Calculated properties

Crystal  Space group  Case  Theory  Remark  Result
trigonal Al4 Ca1 Ge4 Mg1 Zn4  P-3m1  -  r2SCAN  -  bulk modulus B_0 64 GPa
trigonal copper antimony ditelluride  P3m1  -  HSE06  -  calculated minimum direct band gap 0.86 eV
orthorhombic Fe1 K2 O3  Pbcn  -  r2SCAN+U  -  largest atom-resolved magnetic moment 3.12 μB; magnetization 0.00 T; energy gain of the FM state over the most stable alternative spin configuration -62 meV per magnetic atom
LiZrTe2  P-3m1  -  r2SCAN+D4  -  ΔE_f -1.12 eV/atom
monoclinic P4 Si3  P2_1/m  -  HSE06  -  calculated VBM–CBM gap 1.47 eV
BaC6F  P63/mmc  -  r2SCAN  -  width of the transparency window above the lowest plasmon 0.86 eV; width of the hyperbolic energy window 1.81 eV; metric chroma (C*) 33; CIELAB L* 75; a* -11; yellowness (b*) 31
CaMnAlF7  P2/m  (001) surface  PBEsol  -  surface energy σ 0.46 J/m^2
W5TeO18  P-3  -  r2SCAN+U  without LO-TO splitting  maximum zone-center phonon frequency (no LO-TO splitting) 1055 cm^-1
monoclinic N5 Sr3 Y3  Cm  -  PBEsol  -  magnetic moment 0.00 μ_B/atom
trigonal N1 Na2 Sr2  P-3m1  -  r2SCAN  -  ΔE_f -0.40 eV/atom
tetragonal In2 P4 Sn1 Zn1  P-42m  temperature: 300  Boltzmann equation in PET-MAD, on a structure that the potential relaxed and DFT didn't  -  fractional contribution of the wave-like channel to κ_ph at room temperature from the BTE using a machine-learning potential (MLP) 0.12 %; four-phonon scattering rate normalized to the total rate for heat-carrying phonons at room temperature (BTE with MLP force constants) 20.9 %; cutoff MFP giving half of the total lattice thermal conductivity at room temperature by the BTE with a machine-learned force field 395.7 nm; κ_lat (a axis, 300 K, MLIP-BTE) 40.44 W/(m·K); lattice thermal conductivity κ_b at room temperature from BTE calculations with an ML potential 40.44 W/(m·K); c-axis phonon thermal conductivity κ_ph at room temperature (Boltzmann transport equation, MLFF) 42.53 W/(m·K)
Pb2Be4O7  P63mc  -  PBEsol  -  modulus of rigidity 85 GPa; modulus of elasticity in tension 218 GPa
Zr5Al3C7  P3m1  -  phonons alone in PBEsol, at 300 K  -  300 K mean free path of conduction electrons 17.0 nm
CuPdBrCl3  Pbam  -  r2SCAN+rVV10  -  mean atomic volume 23.2 Å3/atom
BaV2O6  C2/m  -  the Bethe-Salpeter equation (on r2SCAN's bands)  -  E_b^BSE (lowest singlet exciton) 1.958 eV; first bright exciton energy above S_1 197 meV; energy of the first non-dark singlet exciton relative to the lowest singlet 10 meV; total oscillator strength density of the lowest-lying bright exciton 0.20 per nm³; f_osc (first bright exciton, optimal polarization) 0.6 per nm³; energy of the lowest singlet exciton relative to the lowest triplet 174.0 meV
Sc2Mo3O12  Pbcn  -  an optimally tuned hybrid (PBE-based, with a spin-orbit correction)  -  calculated difference between the minimum direct gap and the fundamental gap with the optimally tuned hybrid functional 0.10 eV
Nd2Zn5Ge3  P4mm  -  r2SCAN  -  modulus of rigidity 33 GPa; modulus of elasticity in tension 88 GPa
rhombohedral Cd1 Ge8 S1  R3m  (01-18)-oriented surface  r2SCAN  may be polar  surface energy σ 0.99 J/m^2
cubic Mg4 N12 Te1 V6  I-43m  -  HSE06  -  calculated VBM–CBM gap 2.20 eV
Na2LiAgAu2Se3  C2/m  -  r2SCANh  without LO-TO splitting  maximum zone-center phonon frequency (no LO-TO splitting) 290 cm^-1
Cs2MgSnTe4  I-42m  temperature: 300  r2SCAN+rVV10  -  max. principal κ_L (300 K, BTE, r2SCAN) 1.53 W/(m·K); average lattice thermal conductivity κ_L at room temperature without isotope scattering (Boltzmann transport equation, r2SCAN) 1.04 W/(m·K); r2SCAN BTE 4ph share of heat-carrying phonon scattering at room temperature 9.8 %; phonon MFP at 50% of cumulative κ_L at room temperature from the Boltzmann transport equation with r2SCAN 13.6 nm; κ_L along a at room temperature (BTE, r2SCAN) 0.78 W/(m·K); b-axis κ_l at room temperature obtained by solving the BTE with the r²SCAN functional 0.78 W/(m·K)
orthorhombic Pt1 Rh1 W1  Imm2  -  anisotropic Eliashberg theory in r2SCAN  -  r2SCAN superconducting critical temperature from the anisotropic Eliashberg equations 0.6 K
rhombohedral Ge1 Sb1 Te3  R3m  (01-18)-oriented surface  r2SCAN+rVV10  -  surface energy σ 0.34 J/m^2
monoclinic Al3 Mg2 Si5  Pm  -  r2SCAN  -  magnetic moment 0.00 μ_B/atom